Simulation summary

Within r2SCAN+U, TlMnMoF6 (space group P-31c) is found to have an E_above_hull of 30 meV atom⁻¹, a theoretical density of 4.78 g/cm³ and a formation energy with SOC of -2.622 eV per atom.
Within r2SCAN shifted to the HSE06 gap, PbPa2O6 (space group P-3m1) is found to have a refractive index n (λ → ∞) of 2.28, a high-frequency relative permittivity of 5.19, an index of refraction n for 589 nm light of 2.35, an optical anisotropy Δn in the long-wavelength limit of 0.120, a 589 nm birefringence of 0.130 and an Abbe number of 23.
Within r2SCAN+rVV10, C3H7NO2S (space group P2_12_12_1) is found to have an E_above_hull of 119 meV atom⁻¹, a cohesive energy of the solid of 4.25 eV per atom and a theoretical density of 1.56 g/cm³.
K2NaTlAs2 (space group Ibam) was studied in r2SCAN+rVV10, where its electric field gradient V_zz at K equals -1.20 ×10²¹ V/m², its asymmetry parameter η of the K EFG tensor equals 0.32, its abs(C_Q) for K equals 1.76 MHz, its maximum potassium nuclear quadrupole resonance (NQR) frequency equals 0.893 MHz, its electric field gradient V_zz at Na equals 0.52 ×10²¹ V/m² and its asymmetry parameter η of the Na EFG tensor equals 0.52.
TlScTe2 (space group P63/mmc) was studied in r2SCAN+rVV10, where its mean atomic volume equals 31.1 Å^3/atom.
Ba3YPtRuO9 (space group C2/m) was studied in r²SCAN, where its density of states effective mass for electrons equals 4.2 m₀, its conduction band effective density of states N_c at room temperature equals 2.2e+20 per cm³, its energy separation to the next conduction band of the same spin equals 0.24 eV, its effective hole mass equals 9.0 m₀, its hole density-of-states effective mass equals 7.2 m₀ and its N_v at room temperature equals 4.9e+20 per cm³.
CaSn2F6 (space group P-1) was studied in r2SCAN+rVV10, where its average Bader volume of Ca equals 11.3 Å3, its average Bader volume of Sn equals 23.8 Å3 and its average Bader volume of F equals 14.2 Å3.
V2Te9 (space group C2/c) was studied in r2SCAN+rVV10, where its modulus of the V atomic spin moment with SO coupling equals 1.53 μB.